| Compound | Symmetry | Theory | Enthalpy of mixing ΔH$_{mix}$ from the P4/mmm end members MgZrNi$_{2}$ and MgHfNi$_{2}$ [meV/atom] |
|---|---|---|---|
| Mg$_{2}$HfZrNi$_{4}$ | Cmmm, #65 | PET-OMat-S (machine-learned potential) | -0.194 |